Computed values

| crystal | method | remark | log10 of the forward rate constant in s⁻¹ at 200 °C | log10 of the forward rate constant in s⁻¹ at 300 °C | log10 of the forward rate constant in s⁻¹ at 400 °C | log10 of the reverse rate constant in s⁻¹ at 300 °C, per site at unit coverages | log₁₀ of the surface reaction probability per collision from the gas phase at 300 °C |
|---|---|---|---|---|---|---|---|
| reaction Al(CH3)2(Cp)* → Al(CH3)2* + (Cp)* on Al/Rh-terminated RhAl(110) | harmonic transition-state theory on r2SCAN+rVV10//rev-vdW-DF2 | the same calculation in rev-vdW-DF2 missed its lab check on barriers; only an estimate, as no saddle converged | 9.3 | 10.1 | 10.7 | 9.9 | 0.0 |